{"compound": "amorphous SiO₂ surface with 4.1 fluorine atoms per square nanometer", "system": "etch step (*O)2SiF2 + CH3F(g) → (*O)SiF3 + *OCH3 (CH3F breaking the Si-O back bond; once the site has reacted with 1 HF), at the Si that starts bonded to F at 1.56, F at 1.57, O at 1.60 and O at 1.60 Å, whose 1.60 Å bond breaks, 1.45 nm² cell", "method": "r²SCAN+rVV10", "remark": "one patch of a glass that a learned potential made; one site of one small amorphous model; the surface is metastable, as it has a lower form", "ZPE correction to Ea (adsorbed state → TS) [eV]": -0.06, "ΔZPE (separated reactants → TS) [eV]": -0.01, "ΔZPE_ads (before reaction) [eV]": 0.05, "zero-point term in the energy of reaction, referenced to the separated reactants [eV]": 0.06}
{"compound": "Ge(100)(2×1) with two I atoms per dimer (one on each Ge)", "system": "etch step (*Ge)2(*GeI)GeI + I2(g) → (*Ge)(*GeI)GeI2 + *GeI (I2 breaking the Ge-Ge back bond), 1.28 nm² cell", "method": "r²SCAN+rVV10", "remark": "the saddle may be that of another motion", "ZPE correction to Ea (adsorbed state → TS) [eV]": 0.00, "ΔZPE (separated reactants → TS) [eV]": 0.00}
{"compound": "Si(100)-(2×1) with a monolayer of hydrogen (one H on every dimerized Si)", "system": "reaction Si-H* + ZrI4 → Si-ZrI3* + HI (ligand exchange on a hydrogen-ended surface), 1.18 nm² cell", "method": "r²SCAN+rVV10", "ΔZPE (adsorbed reactants → transition state) [eV]": -0.10, "ΔZPE (separated reactants → transition state) [eV]": -0.09, "ΔE_ZPE for reactant adsorption before reaction [eV]": 0.01, "ZPE(separated products) − ZPE(separated reactants) [eV]": -0.08}